First-principles data

formula & symmetry & system & theory & remark & surface energy γ [J/m2] \\
\hline
Ta$_{2}$NbSi$_{6}$(001) surface & C222, orthorhombic & 6.6 Å film & r2SCAN & doubtful: it includes the strain energy of another functional's geometry & 2.53 \\
GeSc2Te4 & I-4m2 & (100) surface, 8.7 Å film & PBEsol & - & 0.36 \\